Computed values

At the BEEF-vdW level, hexagonal WMo2CrN4 (tungsten molybdenum chromium nitride) (space group P-6m2) shows a density of states within about 0.4 eV of the Fermi energy of 0.564 states/eV per atom.

At the HISS level, the P_C defect in hexagonal Nb4ZnAlC2 (niobium zinc aluminum carbide) (space group P-6m2) (1 in 8) shows a density of states within about 0.4 eV of the Fermi energy of 0.370 states/eV per atom.

At the HSE03 level, the Ga_B defect in B27-TiB (6.25% Ga) shows a density of states within about 0.4 eV of the Fermi energy of 0.396 states/eV per atom.

According to DFT-HSE06, the Bi_Ag defect in tetragonal Co2AgS4 (cobalt silver sulfide) (space group I4_1/amd) (1 in 4) has a density of states within about 0.4 eV of the Fermi energy of 0.207 states/eV per atom.

At the DFT-PBEsol level, Ga5Al2N5As2 (space group Cm) shows a density of states within about 0.4 eV of the Fermi energy of 0.086 states/eV per atom.

According to DFT-HSE06, the Pb_Al defect (next to 6 Al and 8 Ru) in orthorhombic Ru-Cu-Al compound Ru3CuAl4 (space group Pmmm) (1 in 16) has a density of states within about 0.4 eV of the Fermi energy of 0.177 states/eV per atom.

At the DFT-r2SCAN level, a neutral Fe vacancy (next to 6 Fe and 2 Ni) in Fe5Co2Ni (space group Pm) (32-atom cell) shows a density of states within about 0.4 eV of the Fermi energy of 0.607 states/eV per atom, a spin polarisation near the Fermi level of -56.99 %, a cell spin magnetic moment of 71.12 μB and a maximum site-projected spin moment of 3.048 μB.

At the DFT-HSE06 level, FeCo6Ga5 (space group Cmmm) shows a density of states within about 0.4 eV of the Fermi energy of 0.370 states/eV per atom, a spin polarisation near the Fermi level of -29.29 % and a maximum site-projected spin moment of 3.284 μB.